BEEF-vdW + harmonic transition-state theory on rescaled rev-vdW-DF2 geometries and vibrations predicts that Cl migration toward the interior of CoSi at its Co/Si-terminated (100) facet (1.3 chlorine atoms per square nanometre, from its most stable site on the surface to its most stable site 2.15 to 4.3 Å down) (remark: not checked against measurements; a lower route may have been missed; the saddle leads to a state with a displaced host atom) has a decimal logarithm of the rate constant k in reciprocal seconds at 200 °C of -93.9, a decimal logarithm of the rate constant k in reciprocal seconds at 300 °C of -75.4 and a decimal logarithm of the rate constant k in reciprocal seconds at 400 °C of -62.5. r²SCAN predicts that a Ge dangling bond backed by two Si and one Ge near the interface of SiO₂ on relaxed Si₀.₂₅Ge₀.₇₅(001) (0.9 Å into the Si0.25Ge0.75 from interface 1, total charge 0, reaction: Ge• + HF → Ge-F + H) (remark: one path at one site in one model; an end point may not be fully relaxed; not checked against measurements) has a ΔE_rxn (separated reactants → separated products) of 0.98 eV. DFT-LDA predicts that zinc blende GaN with Mg on 6.25% of the cation sites and W on 2.08% of the cation sites (stress-free, one quasi-random Ga44Mg3WN48 cell) (remark: the same calculation in HSE06 missed its lab check) has a computed band gap (counting any defect levels) of 1.72 eV. harmonic transition-state theory on optB88-vdW//rev-vdW-DF2 predicts that the reaction Ir(C2H4)2(acac)* → Ir(C2H4)2* + acac* on Ir(111) precovered with 11.2 Al per nm² (1.61 nm² cell, acac: acetylacetonate) (remark: the same calculation in rev-vdW-DF2 missed its lab check on clean surfaces' barriers; the surface itself rearranges; the search may have missed a lower arrangement of the layer; DFT didn't follow the whole path; may be too fast, as any rise to the separated fragments isn't counted) has a log10 of the fraction of gas-phase collisions with the surface that lead to reaction at 300 °C of 0.0. rev-vdW-DF2 predicts that the Cl adatom on freestanding monolayer 2H-MoS₂ under 4% biaxial tensile strain has a most stable charge state for E_F at midgap of 0.00 e. B3LYP-D4/C-PCM gives the intermediate in the aqueous oxidation of Ge(SiH₃)₂(OH)-SiH₃ (a cluster model of SiGe) by ClO⁻ at the Ge-Si bond (3 further explicit waters, etchant at 1 mol/L, multistep oxidation; at this point: with the bond whole) a r(Ge–Si_leaving) of 2.427 angstrom. optB86b-vdW on r2SCAN geometries gives interstitial Zn (Znᵢ) in orthorhombic dimolybdenum carbide (Mo₂C) (space group Pbcn, no. 60) (remark: not checked against measurements) a dissolution energy of Zn, referenced to bulk Zn of 4.27 eV. ωB97X-D3(BJ) gives the saddle point of the gas-phase WBr₅ + CH₃CH(CH₃)OH → W(CH₃CH(CH₃)O)Br₄ + HBr protolysis step (along the doublet reaction coordinate) an imaginary frequency magnitude of 916 cm^-1, a Hirshfeld fragment charge (first reactant) of -0.12 e and a total spin population on the atoms of the first reactant of 1.00.